Computed values

[r²SCAN+D3(BJ)] XeF2 (xenon difluoride) in No. 139, uniaxial strain ε = -1.5% along [001]: hole eff. mass (directional harmonic avg.) = 1.496 mₑ
[HLE16] Ba2Sc2O5 in No. 123, under an applied pressure of 6 GPa (remark: doubtful): hole eff. mass (directional harmonic avg.) = 1.498 mₑ